First-principles data

Cu2ZnSnS4 (I-42m), Al substituting for Sn, 1 in 4
functional: DFT-PBEsol
substitution energy: -1.56 eV

Au, (111) thin film, about 12 Å thick, with Ni for the outermost Au
functional: DFT-PBEsol
avg. NN distance r_NN: 2.664 angstrom
distance from a substituted site to the nearest host atom in the film: 2.605 angstrom

AgAl (R-3m), (11-20) surface, 8.9 Å film
functional: EAM (force field)
specific surface energy: 1.09 J/m²

PtNiSi2 (Pmn21), Fe substituting for Ni, 12.5% Fe
functional: DFT-PBE
density of states N(E) averaged over approximately E_F ± 0.4 eV: 0.296 states/eV per atom